formula & space group & functional & result \\
\hline
GaTa4Te6Se2 & Imm2 & r²SCAN+rVV10 & m$_h$* along b 1.4 m_e; hole effective mass along c 4.0 m_e; hole effective mass along a 12 m_e \\
Ca$_5$Y$_3$Mn$_3$Ti$_5$O$_{24}$ & P1 & r²SCAN+U & effective hole mass m$_h$ parallel to [110] 0.58 m_e; hole mass 2° off [1$\bar{1}$0] 4.1 m_e; hole effective mass along c 27 m_e \\
RbTlAu$_2$S$_2$ & Amm2 & r²SCAN+rVV10 & m$_h$* along b 0.59 m_e; hole effective mass along a 1.6 m_e; hole effective mass along c 6.5 m_e \\
Sr3Ta2O8 & C2/c & r2SCAN & hole mass 4° off [101] 3.4 m_e; hole mass 2° off [10$\bar{1}$] 19 m_e \\